Computed values

Compound	Space group	System	Functional	Remark	Result	lab value
Sr4SSe3	P2/c, No. 13	(110) surface plane, film thickness 11.0 Å	DFT (r2SCAN)	-	ionization energy 4.87 eV	-
Ba4In2O	I4_1/amd, No. 141	(001) surface plane, film thickness 22.8 Å	HISS	doubtful: it includes the strain energy of another functional's geometry	surface energy 0.57 J/m2	-
zinc selenide	P4_2/mnm, No. 136	-	r2SCAN+D3(BJ)	-	computed band gap 2.07 eV	ZnSe (F-43m): band gap 2.58 eV (298 K)
Zr2FeSi2	P4/mbm, No. 127	-	r2SCAN+rVV10	-	energy of formation -0.68 eV/atom	-
Ca2Rh2Sb	C2/c, No. 15	(010) surface plane, film thickness 11.3 Å	DFT-PBEsol	-	work function 3.48 eV	-
SnSi7C2	Cm, No. 8	neutral point defect V_{Si} (site 2 of 7), 30-atom supercell, referenced to the pure elements	DFT-PBEsol	-	defect formation energy 1.90 eV	-
SrCaMgP2	-	thin (110)-oriented layer, ~8 Å thick, indexed on the ordered crystal's axes, outermost Ca replaced by Cd	HISS	-	ionization energy 4.37 eV	-
SnSi6CGe6	P1, No. 1	neutral point defect V_{Ge} (site 6 of 6), 28-site supercell	hybrid DFT (HSE06)	-	density of states within about 0.4 eV of the Fermi level 0.152 states/eV per atom	-
Cd3HgS2Se2	R3m, No. 160	(11-20) surface plane, film thickness 6.3 Å	DFT-PBEsol	-	ionization energy 5.66 eV	-
TaNb3V2C3	P3m1, No. 156	neutral point defect v_{V} (site 1 of 2), 36-site supercell	DFT-PBEsol	-	density of states within about 0.4 eV of the Fermi level 0.585 states/eV per atom	-
Sc4ZrRh5	P4/mmm, No. 123	-	DFT-PBEsol	-	volume 16.4 Å³/atom	-
Ca4PdAg	P4/mmm, No. 123	neutral point defect V_{Pd}, 24-site supercell	DFT (r2SCAN)	-	mean outward shift of the defect site's first shell of neighbours 0.083 Å; largest shift of a host atom 0.560 Å	-
MoAl5	R-3c, No. 167	point defect Ag_{Mo}, x_Ag = 12.5%	DFT (r2SCAN)	-	density of states within about 0.4 eV of the Fermi level 0.291 states/eV per atom	-
NbSn2	I4/mcm, No. 140	(101) surface plane, film thickness 6.5 Å	DFT (r2SCAN)	doubtful: the cells may differ in a second way, such as a distortion that only some of them made, so their differences needn't come from the stated change	density of states within about 0.2 eV of the Fermi level 0.675 states/eV per atom	-
CaIn2TiO6	R3, No. 146	neutral point defect V_{Ca}, 40-atom supercell, referenced to the pure elements	hybrid DFT (HSE06)	doubtful: it includes the strain energy of another functional's geometry	defect formation energy 9.77 eV	-
WIr8	I4/mmm	(001) surface, 7.7 Å film	HISS	doubtful: it includes the strain energy of another functional's geometry	surface energy 3.97 J/m2	-
V3Cr	Immm	-	DFT (r2SCAN)	-	volume 12.7 Å³/atom	-
Mg3IrO6	R-3, No. 148	-	r2SCAN+D3(BJ)-ATM	not the ground state	largest spin moment on one atom 1.406 μB	-
MgCuP	P63mc	(10-10) surface, 10.2 Å film	DFT (r2SCAN)	-	work function 4.23 eV	-
MoSeTe	P6_3mc, No. 186	2D form, 1-layer slab	rev-vdW-DF2	doubtful	electron affinity 3.66 eV	-
Ca3PdAl3Ge2	P31m, No. 157	point defect As_{Ge}, 1/6 substitution	vdW-DF-cx	-	density of states within about 0.4 eV of the Fermi level 0.318 states/eV per atom	-
In7AlSb8	P1, No. 1	point defect Mg_{In} (site 7 of 7), 1/14 substitution	DFT (r2SCAN)	-	lattice constant a 4.600 Å; lattice constant b 10.25 Å; lattice constant c 12.16 Å; mean distance from the doped site to its 4 nearest neighbours 2.800 Å; change in volume per atom -0.415 %	-
Ba2AgB2O6	C2/m, No. 12	point defect C_{B}, 1/6 substitution	DFT (r2SCAN)	doubtful	substitution energy 1.78 eV	-
LiMgFeO3	C2	-	mBEEF	-	largest spin moment on one atom 4.057 μB	-